When a freestanding (001)-oriented film of SnO2 in the α-PbO2 structure (Pbcn, 2 cation layers thick) (bare slab, Miller indices for a 4.7 × 5.7 × 5.2 Å cell) is calculated with r²SCAN+rVV10 (remark: not checked against measurements; the film left that phase as it relaxed, and what it became depends on the search), the half the slab's total excess 2D stress along the 4.72 Å lattice vector (tensile positive) is 2.23 N/m, the excess stress per surface transverse to the 4.72 Å cell edge (positive values tensile) is 2.62 N/m and the unsigned excess shear stress τ per film face along the cell's 4.72 Å side is 0.00 N/m.